When Hf3TiSe8 (R-3m) is calculated with LDA, the DOS near E_F (about ±0.4 eV) is 0.209 states/eV per atom.